Compound  System  Method  Remark  Result
Ag at the Ir/SiO₂ coincidence phase boundary, (111) plane of Ir against the O-terminated (0001) plane of α-quartz SiO₂  solute on the most open Ir site, one per 0.83 nm², 13:4 cell match, 13.9° rotation, SiO₂ strain -0.4% and -0.4%  r2SCAN meta-GGA  not checked against measurements; an idealized interface, with no sites tried inside the SiO2; the partner has distorted  segregation energy from substitutional solution in bulk iridium (negative when the solute is bound) -1.73 eV
Cu solute atom at a CSL interface of Ir(111) and Ti(0001)  area per solute 1.02 nm², surface cell ratio 16:13, relative rotation 13.9°, residual Ti strain 2.7% / 2.7%  RPBE  not checked against measurements; an idealized interface, with no sites tried inside the Ti; the interface's composition is only metastable; a lower structure may exist  min E_seg vs. substitutional solute in bulk Ir (E_seg < 0: segregation favored) -0.30 eV
Al at the coherent interface of Ir(111) with Ru(0001)  substituting for Ir 1.1 Å from the interface plane, one solute atom per 0.77 nm², matched at 1:1 surface cells, rotated by 0°, Ru strained by 0.5% and 0.5%  r2SCAN meta-GGA  not checked against measurements; an idealized interface, with no sites tried inside the Ru  segregation energy from substitutional solution in bulk iridium (negative when the solute is bound) 0.47 eV
W at the coincidence interface between Ir(111) and bilayer graphene  substitution on the most open Ir site at one solute atom per 0.83 nm², 13:16 surface-cell supercell, twisted 13.9°, graphene strained by -0.5% and -0.5%  r2SCAN+rVV10  not checked against measurements; an idealized interface, with no sites tried inside the graphene  segregation energy from substitutional solution in bulk iridium (negative when the solute is bound) 0.52 eV
In at the Σ5 (210)[001] symmetric tilt grain boundary in fcc Ir  substituting for Ir 1.2 Å from the boundary plane, one solute atom per 0.83 nm²  r2SCAN meta-GGA  this method missed its lab check  segregation energy from substitutional solution in bulk iridium (negative when the solute is bound) -0.51 eV